Crystal & Case & Functional & Remark & Result \\
\hline
Ru(CO)3* → Ru(CO)2* + CO* on Ru(0001) & - & optB88-vdW//rev-vdW-DF2 & the same calculation in rev-vdW-DF2 missed its lab check; only an estimate, as no saddle converged & activation barrier from the adsorbed reactant 0.23 eV \\
(CH3)2NNH2* → CH3N(CH2)NH2* + H* on Mo(110) precovered with 1.8 CH2CHCHCH2/nm² & simulation cell of 1.12 nm² in the surface plane & RPBE//rev-vdW-DF2 & - & activation barrier from the adsorbed reactant 0.48 eV; energy of the transition state less that on the clean surface, both relative to the gas 0.36 eV \\
cyclo[CH2CH2CH2CH2CH2CH]* + * → cyclo[CH2CH2CH2CH2CHCH]* + H* over Cu(111) & - & rev-vdW-DF2 & this method missed its lab check & activation barrier from the adsorbed reactant 0.82 eV \\
the reaction CH3NCH2* → CH2NCH2* + H* on Ir(111) & - & RPBE//rev-vdW-DF2 & - & activation barrier from the adsorbed reactant 0.91 eV; energy of the transition state relative to the gas-phase reactant 0.07 eV \\